Sb2AlP2As in #164
functional: HSE06
heat of formation: 0.04 eV atom⁻¹

NiAlP in #216
functional: MACE-MPA-0 (machine-learned potential)
heat of formation: -0.51 eV atom⁻¹

HfGeN2O in #107
functional: LAK
remark: doubtful: it includes the strain energy of another functional's geometry
heat of formation: -1.38 eV atom⁻¹

HfTiPdCu in #99
functional: MS2
remark: doubtful: it includes the strain energy of another functional's geometry
heat of formation: -0.38 eV atom⁻¹